LAK on r2SCAN geometries gives an O atom (bonded to 2 In and 1 Ga at 1.80 to 2.10 Å) in non-crystalline InGaZnO4 (defect-free, melt-quenched sample 5) (remark: such values missed their lab check; a learned potential made the glass) a quadrupole coupling C_Q of ¹⁷O of 4.78 MHz.

scalar-relativistic LDA gives a free pair of neutral lithium and germanium atoms (lowest-lying state found, measured from the free-atom dissociation limit) (remark: not checked against measurements) an interaction energy (0.7 Å apart) of 77.19 eV, an interaction energy (0.8 Å apart) of 47.18 eV, an interaction energy (0.9 Å apart) of 29.94 eV, an interaction energy (1 Å apart) of 19.66 eV, an interaction energy (1.1 Å apart) of 13.22 eV and an interaction energy (1.2 Å apart) of 8.989 eV.

r2SCAN ΔSCF gives an O atom (neighbours Ga at 1.83 Å (which has 4 O), Zn at 1.92 Å (4 O), Zn at 1.98 Å (4 O)) in amorphous phase of In-Ga-Zn-O with 1:1:4 cation stoichiometry (defect-free, melt-quenched sample 2) (remark: not checked against measurements; a learned potential made the glass) a core-level O 1s binding-energy shift (relative to its element's mean in the defect-free film) of -0.05 eV.

HSE06 gives F on O's site next to a vacancy of O in rutile SnO2 [P42/mnm] (in its lowest form at each charge) (remark: not checked against measurements) a relaxation volume (charge +1, Fermi level at the valence band top) of 3.0 Å³, a relaxation volume (charge +1, Fermi level at the conduction band bottom) of 11.9 Å³, a slope of the formation energy with tensile biaxial strain in the (001) plane (charge +1, Fermi level at the valence band top) of -136 meV/% and a slope of the formation energy with tensile strain under uniaxial stress along [100] (charge +1, Fermi level at the valence band top) of -28 meV/%.

PBE0-D3(BJ)//ωB97X-D3(BJ) predicts that the entrance-channel complex of the gas-phase MoBr4 + AlH(CH3)2 → MoHBr3 + Al(CH3)2Br exchange reaction (spin triplet) (remark: not checked against measurements) has an enthalpy at 298 K relative to the separated reactants of -45.0 kJ/mol.

r2SCAN on r2SCAN+rVV10 geometries gives a C atom (in C10H14IrO4; bonded to H and 2 C; C-C 1.39 to 1.42 Å) of the adsorbed product of the step O-H* + Ir(acac)3 → O-Ir(acac)2* + Hacac on α-Al2O3 (0001) (hydroxylated, bridging OH: 15.3 nm⁻²) (at a coverage of 0.73/nm²) (remark: the product may have lower forms) a Bader charge of C (ground state) of 0.01 e, a Bader charge of C (with the core hole, counting its charge) of -1.25 e and an adsorbate's gain of Bader electrons with the core hole (which overstates the charge transfer) of 0.17.

PBEsol + defect scattering theory gives the point defect Ti_Nb in hexagonal NbSi2 [P6222, #180] (remark: not checked against measurements) a residual resistivity in the dilute limit (averaged over directions) of 9.91 μΩ cm per at.%.

r²SCAN gives barium-doped tetragonal ZrO2 (space group P42/nmc) with Ba on 6.25% of its cation sites and compensating vacancies on 3.12% of its O sites (zero stress, one Zr30Ba2O62 special quasirandom structure (SQS)) (remark: the same calculation in r2SCAN+rVV10 missed its lab check; the tetragonal cell is distorted, and is tetragonal only on average) a mean static permittivity (at fixed strain) of 38.6, a lowest principal static permittivity (at fixed strain) of 26.3, a middle principal static permittivity (at fixed strain) of 41.6 and a highest principal static permittivity (at fixed strain) of 47.9.

LAK on r2SCAN geometries gives Ti-doped ZnO (P63mc, 2.08% of Zn sites substituted, 8.8×10²⁰ cm⁻³) (periodic charge-neutral doping, pristine r2SCAN lattice constants, SOC not included) (remark: not checked against measurements) a band velocity relative to the undoped band's (corrected for the array's band folding, at the Fermi surface) of 0.97, a spectral weight kept by the unfolded band (at the Fermi surface) of 95 %, a share of the band on Ti (at the Fermi surface) of 2.7 % and a share of the band on the replaced atom before doping (at the Fermi surface) of 0.9 %.

CCSD(T)//ωB97X-D3(BJ) predicts that the gas-phase dissociation AlEt2Cl → AlEtCl + C2H5 (remark: not checked against measurements) has a bond dissociation energy at 0 K of 3.29 eV.

detailed balance with unit sticking on r2SCAN+rVV10//rev-vdW-DF2 predicts that HCl adsorbed on the Al/Sc termination of Al3Sc(111) (remark: the same calculation in rev-vdW-DF2 missed its lab check on binding energies; some starts fell apart, so it may be short-lived) has a log10 of the desorption rate constant in s⁻¹ (200 °C) of 9.7, a log10 of the desorption rate constant in s⁻¹ (300 °C) of 10.3 and a log10 of the desorption rate constant in s⁻¹ (400 °C) of 10.7.

r2SCAN with spin–orbit coupling + Boltzmann transport with a constant relaxation time gives cubic CaAu5 [F-43m, #216] (cell and coordinates from the r²SCAN meta-GGA) (remark: the same calculation in r2SCAN missed its lab check on Hall coefficients for a constant mean free path) an ordinary weak-field Hall coefficient at 295 K (negative if electron-like) of -5.50 ×10⁻¹⁰ m³/C.

HSE06 gives the point defect Hf_C in 4H-SiC [P63mc, #186] (polytype 4H, h site of the C sublattice, uncharged, relaxed geometry with Hf off-center like a vacancy-adjacent interstitial) (remark: from a small supercell, whose images affect the defect strongly) a distance from Hf to Si (the 3 nearest Si among the neighbors of Hf and of its starting site) of 2.31 Å, a stretching force constant between Hf and Si (the 3 nearest Si among the neighbors of Hf and of its starting site) of 18.9 eV/Å², a distance from Hf to C (the 3 nearest C among the neighbors of Hf and of its starting site) of 2.32 Å, a stretching force constant between Hf and C (the 3 nearest C among the neighbors of Hf and of its starting site) of 6.4 eV/Å², a distance from Hf to Si (the 4th nearest Si among the neighbors of Hf and of its starting site) of 2.79 Å and a stretching force constant between Hf and Si (the 4th nearest Si among the neighbors of Hf and of its starting site) of 3.8 eV/Å².

r2SCAN+rVV10 predicts that a shorted parallel-plate capacitor made of (0001)-oriented WZ GaN and (111)-oriented, nitrogen-terminated NbN electrodes (t_FE = 8 cation layers, B1-NbN strained to the FE lattice, abrupt monodomain model, layer 1 at the interface P points away from) (remark: not checked against measurements) has an out-of-plane polar cation-anion offset in cation plane 7 of 0.63 Å and an out-of-plane polar cation-anion offset in cation plane 8 of 0.63 Å.

HSE06 gives the (V_N–O_N) defect complex in sinoite (Si2N2O) (charge -1, spin 1/2, about C1 symmetry, nucleus: Si with 1 O at 1.64 Å and 3 N at 1.69 to 1.75 Å, 3.31 Å from the atom with the most spin) a net spin on the atom (in its Voronoi cell) of 0.021 electrons, a net s spin on the atom (in its PAW sphere) of 0.006 electrons, a net p spin on the atom (in its PAW sphere) of 0.008 electrons and a net d spin on the atom (in its PAW sphere) of 0.002 electrons.

HSE06 gives the (V_Ge–Sb_Ge) defect complex in Ge (spin magnetic moments of 2 and 1 μB in charge states -1 and -2, respectively) (remark: the spin is unsure; depends on the cell's size; such values missed their lab check) an emission width at 0 K (electron capture at charge -1) of 0.06 eV and an emission width at 0 K (hole capture at charge -2) of 0.05 eV.

CCSD(T)//ωB97X-D3(BJ) gives the gas-phase electron-impact dissociative ionization HfCl4(NH3) + e⁻ → NH3⁺ + HfCl4 + 2e⁻ (remark: not checked against measurements) a thermochemical threshold energy at 0 K of 11.11 eV.

harmonic transition-state theory on r2SCAN+rVV10//rev-vdW-DF2 gives the NiSi(010) surface step C2H2(ad) → CHC(ad) + H(ad) (Ni/Si-terminated, cell edges b < a < c) (remark: the same calculation in rev-vdW-DF2 missed its lab check on barriers) a log10 of the forward rate constant in s⁻¹ (200 °C) of -1.6, a log10 of the forward rate constant in s⁻¹ (300 °C) of 1.0, a log10 of the forward rate constant in s⁻¹ (400 °C) of 2.8, a log10 of the backward rate constant in s⁻¹ (300 °C, per site at unit coverages) of 5.5 and a log10 of the reaction probability per collision from the gas (300 °C) of 0.0.

r²SCAN predicts that the metal with the most spin at an O vacancy (charge +1) in a-In-Zn-O (cation ratio In:Zn = 5:1) (remark: not checked against measurements; a learned potential made the glass; this method's Ga and In couplings were 30 to 70% too small in two measured radicals; the isotropic part lacks core polarization; such forms are almost never the stable ones; most sites may ionize in a larger cell) has an isotropic ¹¹⁵In hyperfine coupling (mean over 10 sites where that is In) of 2806 MHz, an isotropic ¹¹⁵In hyperfine coupling (lowest of 10 sites where that is In) of 1308 MHz, an isotropic ¹¹⁵In hyperfine coupling (highest of 10 sites where that is In) of 4020 MHz and a scatter (1σ) of the isotropic ¹¹⁵In hyperfine coupling (over 10 sites where that is In) of 901 MHz.

PBEsol on rescaled r2SCAN geometries predicts that an unsupported 0.76-nm-thick nanosheet with (100) faces, made of cubic Rh [Fm-3m, #225] (4 layers of atoms, upper face decorated with ordered chlorine adatoms at an areal density of 6.9 nm⁻²) (remark: this method missed its lab check on elements' work functions) has a work function (mean of the top and bottom faces) of 5.37 eV.

RPBE//r2SCAN+rVV10 predicts that the reaction Cu* + 2 Cl* + 2 HCOOH(g) → Cu vacancy + Cu(HCOO)2(g) + 2 HCl(g) at a top Cu atom (originally bonded to 4 Cl) on CuCl2(001) surface (cell area 1.67 nm²) (remark: r2SCAN+rVV10 missed its lab check on which materials etch; a lower magnetic state may exist; its electronic state is in doubt) has an overall reaction energy per atom removed of 1.84 eV.

ωB97M-V/SMD//B3LYP-D4 gives the cleavage of the Si–N bond of the silicon nitride cluster model Si(NH2)3-NHSiF3 by H3PO4 in aqueous solution (plus 3 explicit H2O, etchant conc. 1 M, proceeding associatively) (remark: this method missed its lab check; the change with temperature is unreliable; probably overstates the barrier, as another protonated group would leave first; ωB97M-V's Si-N barriers are far below those from measured etch rates) a Gibbs energy barrier at 80 °C (largest rise from the reactants or any minimum reached first, even off the path) of 129.5 kJ/mol, a log10 of the Eyring rate per bond in s⁻¹ (80 °C, 1 mol/L of etchant) of -6.3, a Gibbs energy barrier at 160 °C (largest rise from the reactants or any minimum reached first, even off the path) of 131.2 kJ/mol and a log10 of the Eyring rate per bond in s⁻¹ (160 °C, 1 mol/L of etchant) of -2.9.

RPBE on r2SCAN geometries gives the coherent twin boundary on (112) in V [Im-3m] (after sliding sideways from the ideal structure, under 2% tensile biaxial strain in the plane) (remark: not checked against measurements) a fault energy of 202 mJ/m².

RPBE//rev-vdW-DF2 predicts that loss of one Cl atom from adsorbed SiCl2I to the surface, forming SiClI* and Cl*, on Si-terminated TiSi2 (C54) (111) (remark: not checked against measurements) has a reaction energy (each species adsorbed separately) of 0.11 eV.

DD-r2SCAN predicts that the (N_i–Ti_Hf) defect complex in monoclinic HfO2 [P21/c, #14] (lowest formation energy configuration for each q) (remark: not checked against measurements) has a transition level above valence band (+2/+1) of 2.38 eV, a pressure coefficient of the transition level's height above the valence band (+2/+1) of -11 meV/GPa and a pressure coefficient of the transition level's depth below the conduction band (+2/+1) of 19 meV/GPa.

transition-state theory on HSE06-D3(BJ)//r2SCAN+rVV10 predicts that the etch step (*Ge)GeCl3 + Cl(g) → *Ge• + GeCl4(g) (Cl• breaking the last Ge-Ge back bond; once the site has reacted with 2 Cl2) on Si0.5Ge0.5(100)-(2×1), with one Cl on each dimer atom (at a site where one Ge atom starts bonded to Cl at 2.17, Cl at 2.17, Cl at 2.18, Ge at 2.57 Å, 1.22 nm² cell) (remark: this method missed its lab check on barriers; a lower path may exist; includes the strain of a crowded layer; one random arrangement of the alloy; semilocal DFT tends to lower or remove radicals' barriers) has a log10 of the rate constant of crossing the barrier in s⁻¹ (from the adsorbed state, 25 °C) of 4.4, a log10 of the rate constant of crossing the barrier in s⁻¹ (from the adsorbed state, 250 °C) of 7.8 and a log10 of the rate constant of crossing the barrier in s⁻¹ (from the adsorbed state, 600 °C) of 9.6.

PBE0-D3(BJ)//ωB97X-D3(BJ) predicts that the gas-phase ion-pair formation e⁻ + Al(vinyl)Cl2 → AlCl2⁻ + C2H3⁺ + e⁻ (remark: not checked against measurements) has a thermochemical threshold energy at 0 K of 10.24 eV.

ωB97M-V//ωB97X-D3(BJ) predicts that gaseous Mo(NtBu)(NMe2) (name: (tert-butylimido)(dimethylamido)molybdenum) has a Mo 5s share of the extra electron's orbital in the relaxed anion of 62 %, a Mo 4d share of the extra electron's orbital in the relaxed anion of 32 % and a root-mean-square radius of the extra electron's orbital in the relaxed anion of 2.2 Å.

PBEsol + Boltzmann transport with a constant mean free path gives NbPSe [Immm] (r2SCAN structure, axes a < b < c) (remark: the same calculation in r2SCAN missed its lab check; a component's sign depends on the scattering that is assumed; so anisotropic that a polycrystal's value can lie far from the mean) an ordinary weak-field Hall coefficient at 295 K (negative if electron-like) (field along a) of -0.605 ×10⁻¹⁰ m³/C, an ordinary weak-field Hall coefficient at 295 K (negative if electron-like) (field along b) of -4.25 ×10⁻¹⁰ m³/C, an ordinary weak-field Hall coefficient at 295 K (negative if electron-like) (field along c) of -3.44 ×10⁻¹⁰ m³/C and an ordinary weak-field Hall coefficient at 295 K (negative if electron-like) (averaged over directions) of -2.77 ×10⁻¹⁰ m³/C.

PBEsol on rescaled r2SCAN geometries gives an added carbon atom in amorphous Ta4N5 (in one cell, at the most stable site, with nearby atoms Ta 1.98, Ta 2.03, Ta 2.24, Ta 2.28, Ta 2.33 Å away, without zero-point energy) (remark: not checked against measurements; a learned potential made the glass) a solution energy at the most stable site (per atom, from diamond) of -0.10 eV.

DLPNO-CCSD(T)/CBS//B3LYP-D4 plus ωB97M-V/SMD solvation gives the aqueous cleavage of the Ge-Ge bond of GeH2(GeH3)-GeH3 (a cluster model of germanium) by water (3 further explicit waters, in pure water, direct path with no adduct) (remark: this method missed its lab check; rough, as its top isn't a saddle; ωB97M-V's barriers for Ge and SiGe are far above those from measured etch rates) a Gibbs energy barrier at 25 °C (largest rise from the reactants or any minimum reached first) of 183.8 kJ/mol and a log10 of the Eyring rate per bond in s⁻¹ (25 °C, in pure water) of -19.4.

HSE06 ΔSCF on r2SCAN+rVV10 geometries gives a Cl atom (bonded to Al) of intact adsorbed AlMe2Cl on amorphous SiO2 with 4.1 Si-CH3 groups/nm² (at a coverage of 0.69/nm²) (remark: its lab check passed, but had no case like this; one small patch, and a learned potential made the glass) a core-level Cl 2p3/2 binding energy (from the vacuum level of the adsorbate-free surface, calibrated to one measured line) of 203.23 eV.